Calculated properties

Formula & System & Theory & Remark & ¹⁷O NMR quadrupolar coupling parameter C_Q [MHz] & Quadrupole asymmetry parameter η \\
\hline
amorphous InGaZnO4 & O atom (bonded to 1 In, 1 Ga and 1 Zn; 3.01 Å from the defect) at interstitial H (charge -1; as H on metal; nearest metals Ga at 1.7 Å, Zn at 1.7 Å, Zn at 2.8 Å, Ga at 3.1 Å and Zn at 3.2 Å) & r2SCAN & such values missed their lab check; a learned potential made the glass; usually not the lowest form at this charge & 4.99 & 0.55 \\